Calculated properties

| Formula | Case | Functional | Remark | min. W-W bond distance [Å] | Maximum W–W bond length [Å] | Bond length between surface W and adsorbate N [Å] |
|---|---|---|---|---|---|---|
| pristine W(110) | surface W atom (bonded to 10 W, and to N of the adsorbate; 0.1 Å above the adsorbate-free surface's top heavy atom) beside reacted SiMe3(NHSiMe3) (split into C5H16NSi2 (on W) and CH3 (on W)), coverage = 0.88/nm2 | r2SCAN+rVV10 | other products may be lower | 2.73 | 3.23 | 2.26 |